rev-vdW-DF2 predicts that SnCdO2 in P4mm has a volume of 18.8 Å³/atom.
DFT-PBEsol predicts that ZrRuCo2Si4 in #6 (8 GPa) has a volume of 12.7 Å³/atom.
GFN1-xTB (tight binding) predicts that Al4P3Sb in #38 has a volume of 22.1 Å³/atom.
GW (G0W0 from PBE) predicts that AlNO4 in #82 has a computed band gap of 8.43 eV.